Computed values

compound; symmetry; case; functional; remark; WF [eV]; experiment
tetragonal CePdAl3; -; (1 0 0) face, 6.4 Å thick film; MS-PBEl; -; 3.87; -
MgYAuAg; -; (110) film, about 7 Å thick, with In for the outermost Ag; HSE06 hybrid DFT; -; 3.81; -
Ti3Pd7; C2/m; (100) surface, 20.6 Å film; DFT (PBEsol); -; 3.65; -
Hf4C3; R-3m; (10-11) surface, 11.3 Å film; N12; -; 3.98; -
KSrBi; -; (10-10) surface slab, roughly 10 angstroms thick; r2SCAN meta-GGA; -; 3.55; -
tetragonal BaRu2BP; I4mm; (1 0 0) face, 8.0 Å thick film; DFT (PBEsol); -; 3.84; -
tetragonal Ti4Fe5Ga; P4/mmm; (1 0 1) face, 11.4 Å thick film; DFT (PBEsol); -; 3.78; -
tetragonal V7Co; I4/mmm; (1 0 0) face, 10.3 Å thick film; HSE06 hybrid DFT; -; 4.82; -
monoclinic vanadium sesquioxide; C2/m; (1 0 0) face, 19.9 Å thick film; BLYP; -; 4.59; V2O3 (R-3c): work function 4.9 eV (photoemission spectroscopy)
Mg2LaAu4Zn; R-3m; (11-20) surface, 9.0 Å film; r²SCAN+D3(BJ)-ATM; -; 3.79; -
HfNbAg; -; (100) surface slab, roughly 8 angstroms thick; DFT (PBEsol); -; 3.76; -
tetragonal CaZn2Al2; P4/nmm; (1 1 0) face, 8.3 Å thick film; DFT-LDA; -; 4.03; -
hexagonal Mg2PtSn; P63/mmc; (0001) face, 8.4 Å thick film; r2SCAN meta-GGA; -; 2.60; -
tetragonal Ta2Ru; P4/mmm; (1 1 0) face, 9.0 Å thick film; r²SCAN+SOC; -; 4.54; -
tetragonal Ga4P3Sb; I-42m; (1 0 0) face, 5.6 Å thick film; r2SCAN meta-GGA; doubtful: the cells may differ in a second way, such as a distortion that only some of them made, so their differences needn't come from the stated change; 4.99; -
rhombohedral dibarium nitride; R-3m; (10-11) face, 13.4 Å thick film; DFT (PBEsol); -; 2.09; -
monoclinic Hf2PdSi2; C2/m; (1 0 0) face, 13.4 Å thick film; r²SCAN-L; -; 4.13; -
monoclinic Zr2TiN2; C2/m; (1 0 0) face, 9.2 Å thick film; mBEEF; -; 2.88; -
orthorhombic Rh5CuAl6; Immm; (0 0 1) face, 19.1 Å thick film; HSE06 hybrid DFT; -; 4.77; -
orthorhombic Ca4AuAgN2; Amm2; (0 1 0) face, 8.8 Å thick film; r²SCAN+D3(BJ)-ATM; -; 3.00; -
Ru3PtGeSi3; -; (110) surface slab, thickness ≈ 11 Å, Pb substituted for the outermost Si; HISS; -; 4.02; -
monoclinic H2V2O5; C2/m; (1 0 0) face, 6.0 Å thick film; PBEsol+SOC; -; 4.91; -
tetragonal GaSn2Sb; I-42d; (1 1 0) face, 9.0 Å thick film; DFT (PBEsol); -; 4.20; -
Zr6C2N; -; (101) surface slab, ~10 Å thick ({301} of the parent tetragonal lattice), outermost C replaced by Si; r2SCAN meta-GGA; -; 4.77; -
tetragonal ScNi2Al2; P4/nmm; (1 0 0) face, 7.6 Å thick film; r2SCAN meta-GGA; -; 4.21; -
monoclinic Pd8AgGa2; C2/m; (1 1 0) face, 3.8 Å thick film; r2SCAN meta-GGA; -; 4.85; -
BaSnBi2; -; (001) surface slab, about 9 Å thick, orientation given in the ordered crystal's axes, with phosphorus in place of the outermost bismuth; HSE06 hybrid DFT; doubtful: the cells may differ in a second way, such as a distortion that only some of them made, so their differences needn't come from the stated change; 3.72; -
TaNb2Co9; -; (0001) surface slab, about 12 Å thick, orientation given in the ordered crystal's axes, with platinum in place of the outermost cobalt; r2SCAN meta-GGA; doubtful; 5.31; -
tetragonal USiS; P4/nmm; (1 0 0) face, 9.3 Å thick film; DFT-LDA; -; 3.85; -
Ag2Al7; P-31m; (11-20) surface, 10.2 Å film; r2SCAN meta-GGA; -; 4.21; -
orthorhombic Zr5CN4; Immm; (0 1 0) face, 6.9 Å thick film; r2SCAN meta-GGA; -; 2.39; -
orthorhombic Sc3Rh; Pnma; (0 1 0) face, 8.4 Å thick film; r2SCAN meta-GGA; -; 2.99; -